First-principles data

Formula, Space group, System, Theory, Remark, Result
YAlN2, R-3m, "(11-20) surface, 8.0 Å film", LDA, -, computed smallest direct gap 0.958 eV
4H-Ge, P63/mmc, "(10-10) surface, 13.9 Å film, hydrogen-capped", r2SCAN, -, excess energy per unit surface area vs. the bulk and free H2 molecules 0.316 J/m²
GaBN2, P3m1, "neutral B vacancy (V_B), pure-element reservoirs, 36-atom supercell", TPSS, doubtful: it includes the strain energy of another functional's geometry, energy of formation 5.83 eV
MgCuAl2, Cmcm, "neutral antisite Mg on the Cu sublattice (Mg_Cu), periodic cell with 32 atoms", r2SCAN, -, electronic density of states near the Fermi level (within about 0.4 eV) 0.246 states/eV per atom